Crystal; System; Method; Remark; Result
non-crystalline In-Zn oxide of metal composition In:Zn = 1:1; "In atom (with a share of the trapped electrons; neighbours O at 2.11, 2.14, 2.26 and 2.46 Å; nearest metal In at 2.83 Å; 1.69 Å from the defect) at an O vacancy with one H 4.6 Å away (charge -1; as H on metal; the missing O was bonded to 3 In and 1 Zn; the metals nearest to the vacant site are In at 1.7 Å, In at 2.3 Å, In at 2.5 Å, In at 2.5 Å and Zn at 3.5 Å)"; LAK ΔSCF on r2SCAN geometries; "not checked against measurements; a learned potential made the glass; it may ionize in a larger cell; metals trap two of the electrons, and in HSE06 such forms are almost never as stable as charge +1; without the cell's charged background, about 0.2 eV higher per unit of positive charge"; In 3d core-level binding energy shift relative to the In average in the defect-free film -0.65 eV
non-crystalline In-Ga oxide of metal composition In:Ga = 1:2; metal with a share of the trapped electrons at an O vacancy (charge 0); LAK ΔSCF on r2SCAN geometries; "not checked against measurements; a learned potential made the glass; some sites may ionize in a larger cell; some sites include a lasting rearrangement of the glass"; "In 3d BE shift vs. the defect-free film's In mean (average of 25 In sites) -0.33 eV; minimum In 3d core-level shift (CLS) across 25 In sites, referenced to the mean In binding energy in the defect-free film -1.15 eV; In 3d core-level shift (CLS) from the mean In 3d BE of the defect-free film, maximum across the 25 sites that are In 0.04 eV; 1-sigma scatter of the In 3d core-electron binding energy shift (ΔCEBE) across 25 sites where the atom concerned is indium 0.33 eV; ΔE_B(In 3d) relative to the In average in the defect-free film (mean of the 5 sites coordinated to 3 O) -0.13 eV; ΔE_B(In 3d) relative to the In average in the defect-free film (mean of the 14 sites coordinated to 4 O) -0.40 eV"
amorphous multicomponent oxide with In, Ga and Zn cations in a mole ratio of 1:1:4; "In atom (with a share of the trapped electrons; neighbours O at 2.04, 2.10 and 2.30 Å; nearest metal Zn at 2.73 Å; 1.82 Å from the defect) at an O vacancy holding one H (charge -1; as H on metal; the missing O was bonded to 1 In and 2 Zn; nearest metals Zn at 1.6 Å, Zn at 1.8 Å, In at 1.8 Å, In at 2.8 Å and Zn at 2.8 Å)"; r2SCAN ΔSCF; "not checked against measurements; a learned potential made the glass; metals trap two of the electrons, and in HSE06 such forms are almost never as stable as charge +1; without the cell's charged background, about 0.2 eV higher per unit of positive charge"; In 3d core-level binding energy shift relative to the In average in the defect-free film -0.26 eV
amorphous In-Ga-Zn oxide (In:Ga:Zn = 3:1:1); "In atom (with a share of the trapped electrons; neighbours O at 2.09, 2.17, 2.26 and 2.31 Å; nearest metal In at 2.85 Å; 1.78 Å from the defect) at an O vacancy (charge 0; the missing O was bonded to 4 In; nearest metals In at 1.8 Å, In at 1.9 Å, In at 2.3 Å, In at 2.8 Å and Zn at 3.8 Å)"; LAK ΔSCF on r2SCAN geometries; "not checked against measurements; a learned potential made the glass; the structure isn't a minimum in HSE06; includes a lasting rearrangement of the glass"; In 3d core-level binding energy shift relative to the In average in the defect-free film -0.10 eV
amorphous multicomponent oxide with In, Ga and Zn cations in a mole ratio of 3:2:1; "In atom (with a share of the trapped electrons; neighbours O at 2.11, 2.22 and 2.25 Å; nearest metal In at 2.92 Å; 2.64 Å from the defect) at interstitial H (charge -1; as a hydroxyl; nearest metals Ga at 2.3 Å, Ga at 2.5 Å, In at 2.6 Å, In at 3.1 Å and In at 3.2 Å)"; LAK ΔSCF on r2SCAN geometries; "not checked against measurements; a learned potential made the glass; metals trap two of the electrons, and in HSE06 such forms are almost never as stable as charge +1; includes a lasting rearrangement of the glass; without the cell's charged background, about 0.2 eV higher per unit of positive charge"; In 3d core-level binding energy shift relative to the In average in the defect-free film -0.24 eV
In2O3 in the amorphous phase; nearest metal to an H on metal at an O vacancy holding two H (charge +2); r2SCAN ΔSCF; "not checked against measurements; a learned potential made the glass; without the cell's charged background, about 0.2 eV higher per unit of positive charge"; "In 3d BE shift vs. the defect-free film's In mean (average of 7 In sites) 0.36 eV; minimum In 3d core-level shift (CLS) across 7 In sites, referenced to the mean In binding energy in the defect-free film 0.06 eV; In 3d core-level shift (CLS) from the mean In 3d BE of the defect-free film, maximum across the 7 sites that are In 0.67 eV"
amorphous In-Ga oxide (In:Ga = 3:1); "In atom (neighbours O at 2.10, 2.10, 2.21, 2.27 and 2.50 Å; H at 1.84 Å; nearest metal Ga at 3.10 Å; 1.84 Å from the defect) at interstitial H (charge -1; as H on metal; nearest metals In at 1.8 Å, In at 2.3 Å, Ga at 2.4 Å, Ga at 2.6 Å and Ga at 2.9 Å)"; LAK ΔSCF on r2SCAN geometries; "not checked against measurements; a learned potential made the glass; it may ionize in a larger cell; usually not the lowest form at this charge; without the cell's charged background, about 0.2 eV higher per unit of positive charge"; In 3d core-level binding energy shift relative to the In average in the defect-free film -0.61 eV
amorphous multicomponent oxide with In, Ga and Zn cations in a mole ratio of 2:1:3; "In atom (with a share of the trapped electrons; neighbours O at 2.07 and 2.07 Å; nearest metal Zn at 2.67 Å; 3.11 Å from the defect) at interstitial H (charge -1; as a hydroxyl; nearest metals Ga at 2.3 Å, In at 2.7 Å, Zn at 2.7 Å, In at 2.9 Å and In at 3.0 Å)"; r2SCAN ΔSCF; "not checked against measurements; a learned potential made the glass; the structure isn't a minimum in HSE06; it may ionize in a larger cell; metals trap two of the electrons, and in HSE06 such forms are almost never as stable as charge +1; without the cell's charged background, about 0.2 eV higher per unit of positive charge"; In 3d core-level binding energy shift relative to the In average in the defect-free film -0.60 eV
non-crystalline In-Ga oxide of metal composition In:Ga = 2:1; metal atom (of those within 4 Å) whose 1s level changes most at an O vacancy (charge +2); LAK ΔSCF on r2SCAN geometries; "not checked against measurements; a learned potential made the glass; without the cell's charged background, about 0.2 eV higher per unit of positive charge; some sites include a lasting rearrangement of the glass"; "In 3d BE shift vs. the defect-free film's In mean (average of 21 In sites) 0.27 eV; minimum In 3d core-level shift (CLS) across 21 In sites, referenced to the mean In binding energy in the defect-free film -0.65 eV; In 3d core-level shift (CLS) from the mean In 3d BE of the defect-free film, maximum across the 21 sites that are In 0.76 eV; ΔE_B(In 3d) relative to the In average in the defect-free film (mean of the 4 sites coordinated to 4 O) 0.55 eV; ΔE_B(In 3d) relative to the In average in the defect-free film (mean of the 12 sites coordinated to 5 O) 0.35 eV; ΔE_B(In 3d) relative to the In average in the defect-free film (mean of the 5 sites coordinated to 6 O) -0.15 eV"
amorphous InGaZn4O7 with an amorphous Al2O3 overlayer; "added In atom (bonded to 4 O at 2.01 to 2.09 Å; 0.9 Å into the amorphous Al2O3 from the interface) at In on Al's site (charge 0; 0.9 Å into the amorphous Al2O3 from the interface) in a stack"; HSE06 ΔSCF; "atoms' shifts narrowly missed their lab check; one small model of the interface; includes this model's interface dipole"; In 3d binding energy shift relative to the average inside the defect-free amorphous InGaZn4O7 0.13 eV
amorphous multicomponent oxide with In, Ga and Zn cations in a mole ratio of 3:1:2; metal with a share of the trapped electrons at an O vacancy (charge 0); HSE06 ΔSCF on r2SCAN geometries; "not checked against measurements; a learned potential made the glass; some sites may ionize in a larger cell; some sites include a lasting rearrangement of the glass"; "In 3d BE shift vs. the defect-free film's In mean (average of 31 In sites) -0.41 eV; minimum In 3d core-level shift (CLS) across 31 In sites, referenced to the mean In binding energy in the defect-free film -0.86 eV; In 3d core-level shift (CLS) from the mean In 3d BE of the defect-free film, maximum across the 31 sites that are In 0.02 eV; 1-sigma scatter of the In 3d core-electron binding energy shift (ΔCEBE) across 31 sites where the atom concerned is indium 0.24 eV; ΔE_B(In 3d) relative to the In average in the defect-free film (mean of the 6 sites coordinated to 3 O) -0.46 eV; ΔE_B(In 3d) relative to the In average in the defect-free film (mean of the 14 sites coordinated to 4 O) -0.42 eV"
non-crystalline In-Ga oxide of metal composition In:Ga = 1:1; metal with a share of the trapped electrons at an O vacancy (charge 0); r2SCAN ΔSCF; "not checked against measurements; a learned potential made the glass; some sites may ionize in a larger cell; some sites aren't minima in HSE06; some sites include a lasting rearrangement of the glass"; "In 3d BE shift vs. the defect-free film's In mean (average of 31 In sites) -0.31 eV; minimum In 3d core-level shift (CLS) across 31 In sites, referenced to the mean In binding energy in the defect-free film -0.82 eV; In 3d core-level shift (CLS) from the mean In 3d BE of the defect-free film, maximum across the 31 sites that are In 0.19 eV; 1-sigma scatter of the In 3d core-electron binding energy shift (ΔCEBE) across 31 sites where the atom concerned is indium 0.26 eV; ΔE_B(In 3d) relative to the In average in the defect-free film (mean of the 4 sites coordinated to 3 O) -0.16 eV; ΔE_B(In 3d) relative to the In average in the defect-free film (mean of the 20 sites coordinated to 4 O) -0.30 eV"